## CaSr₃O₄ (No. 65), self-localized electron
DFT (r2SCAN) results
remark: no self-trapped carrier was found
trapping energy: 0.00 eV

## beta-LiAsSe₂
r2SCAN with HSE06 band edges results
Fermi-level limit for hole doping measured upward from the top of the valence band: 0.18 eV
n-type pinning energy below the conduction band minimum: -0.18 eV

## Rh₂YbGe₂ (101) surface (No. 139), outermost layer a half-occupied layer of Yb, subsurface Rh
DFT (r2SCAN) results
electron work function: 3.5 eV

## Ga₂O₃, interstitial Ge diffusion, β-phase, charge state +2
RPA+ on r2SCAN's orbitals results
remark: this method missed its lab check
migration energy E_m parallel to [0 1 0]: 0.83 eV